Calculated properties

Task: estimate the transition-state theory on optB88-vdW//r2SCAN+rVV10 result for the reaction O-H* + MoCl5 → O-MoCl4* + HCl at a full inhibitor layer of trimethoxy(propyl)silane (bound by Si(nPr)(OMe)3 + H* → SiC5H13O2* + CH4O; 2.8 per nm²), less one molecule per cell, on a-SiO2 slab with 4.1 surface OH per nm² (10 Pa gas pressure, 1.45 nm² cell) (remark: not checked against measurements; one patch of a glass that a learned potential made; the slab has a lower form; with estimated vibrations).
Answer: Arrhenius E_a of the reaction from the adsorbed state at 400 °C 1.04 eV, log10 of the forward rate constant from the adsorbed state (s⁻¹) at 400 °C 5.4, common logarithm of the rate coefficient for the reverse process (per second) at 400 °C 9.3, −k_B d ln k_des/d(1/T) of the gaseous product at 400 °C 0.25 eV, log10 of the first-order rate constant for desorption of the gaseous product in s⁻¹ at 400 °C 12.5 and lg of the reactive collision probability at the surface at 400 °C -2.9